Calculated properties

Crystal & Space group & Functional & Remark & Formation energy per atom [eV per atom] \\
\hline
FePTe$_{4}$ & No. 12 & DFT-LDA & doubtful: it includes the strain energy of another functional's geometry & 0.04 \\
VNi$_{7}$ & No. 139 & SevenNet-l3i5 (machine-learned potential) & - & -0.13 \\
La$_{2}$Hg$_{6}$SiGe & No. 38 & r²SCAN+SOC & doubtful: it includes the strain energy of another functional's geometry & -0.39 \\
Ta2Nb2CN & P3m1 & MS1 & - & -0.66 \\
BaBiF$_{6}$ & No. 12 & DFT-LDA & - & -3.13 \\
Ta2NbSiC4 & P3m1 & RPA@r²SCAN & - & 0.03 \\
C$_{4}$H$_{6}$Te$_{4}$ & No. 14 & DFT-LDA & doubtful: it includes the strain energy of another functional's geometry & 0.21 \\
Cs$_{6}$AgAuS$_{2}$ & No. 187 & TM & - & -0.47 \\
ZnGeTe & No. 156 & DFT-LDA & - & 0.06 \\
BaMnSb2 & P4/nmm & DFT-LDA & - & -0.46 \\
Ga$_{4}$N$_{2}$AsSb & No. 115 & GGA-PBEsol & - & -0.02 \\
LaP$_{2}$ & No. 225 & HSE06 hybrid DFT & - & -0.23 \\
AgBi$_{3}$As$_{2}$Te$_{2}$ & No. 115 & DFT-LDA & doubtful: it includes the strain energy of another functional's geometry & 0.20 \\
Ca2IrO4 & P4/mmm & SevenNet-0 (machine-learned potential) & - & -1.89 \\
PbPtO4 & I41md & r2SCAN meta-GGA & - & -0.79 \\
La10Ag8ZnCu & I4/mmm & r²SCAN+SOC & doubtful: it includes the strain energy of another functional's geometry & -0.26 \\
V$_{4}$HfSiN$_{2}$ & No. 187 & GGA-PBEsol & - & -0.81 \\
Ti$_{3}$MoIr$_{4}$ & No. 166 & r2SCAN meta-GGA & - & -0.68 \\
Ba$_{2}$Mg$_{6}$Si$_{2}$Ge & No. 46 & PET-OMat-S (machine-learned potential) & - & -0.26 \\
Mg$_{4}$RuAg$_{3}$ & No. 123 & SCAN & doubtful: it includes the strain energy of another functional's geometry & -0.17 \\
HfZrSi$_{2}$O$_{8}$ & No. 8 & SevenNet-0 (machine-learned potential) & - & -3.00 \\
W$_{2}$NiPt & No. 47 & MACE-MPA-0 (machine-learned potential) & - & -0.07 \\
ordered GaTe$_{0.5}$Se$_{0.5}$ & No. 156 & r²SCAN+D3(BJ) & - & -0.52 \\
C$_{8}$H$_{18}$N$_{2}$S$_{4}$ & No. 12 & r²SCAN+D3(BJ)-ATM & - & -0.16 \\